* Y2Sn (P4/nmm): rMS-RPBEl DOS near EF (about ±0.2 eV) 0.692 states/eV per atom
* AgBiSiSe4 (I-4): r2SCAN (remark: doubtful: the cell is unstable against strain in DFT) second-order elastic constant C11 44.14 GPa, second-order elastic constant C12 30.42 GPa, second-order elastic constant C13 21.20 GPa, second-order elastic constant C33 33.40 GPa, second-order elastic constant C44 -8.38 GPa
* TiNb2TaC4 (P2/m): MACE-MPA-0 (machine-learned potential) volume 11.0 Å³/atom
* TiFeRhGe (F-43m): WC DOS near EF (about ±0.2 eV) 0.550 states/eV per atom, average Fermi velocity 2.109 10⁵ m/s, spin polarization near EF 97.07 %, maximum spin magnetic moment on a single atom 0.974 Bohr magnetons